Calculated properties

Compound, Space group, Functional, Average volume per atom [Å^3/atom]
K2Cu3Te3, P4/nmm, DFT (r2SCAN), 26
monoclinic dichlorine tetroxide (Cl2O4), P2_1/m, r²SCAN+D4, 18
rhombohedral cesium hexabromotungstate(V) (CsWBr6), R-3, r²SCAN+rVV10, 32
orthorhombic ZrIrP, Pnma, DFT-PBE, 16